{"formula": "asymmetric 35.4° grain boundary (1 -4 1)/(-11 -4 5) (Σ27) in bcc W", "xc": "r2SCAN meta-GGA", "remark": "not checked against measurements", "GB energy [J/m^2]": 2.85}
{"formula": "(410) symmetrical tilt grain boundary with a Σ17 misorientation about [001] in face-centred cubic iridium", "xc": "RPBE", "remark": "the same calculation in r2SCAN missed its lab check", "GB energy [J/m^2]": 1.826}
{"formula": "Σ37 (750)[001] symmetric tilt grain boundary in bcc Mo", "xc": "r2SCAN meta-GGA", "remark": "this method missed its lab check", "GB energy [J/m^2]": 1.729, "excess volume per unit interface area [Å]": 0.17}
{"formula": "asymmetric 43° boundary between (-6 4 2 11)- and (3 -2 -1 -1)-terminated grains of hcp Ru", "xc": "GGA-PBEsol", "remark": "not checked against measurements", "GB energy [J/m^2]": 2.32}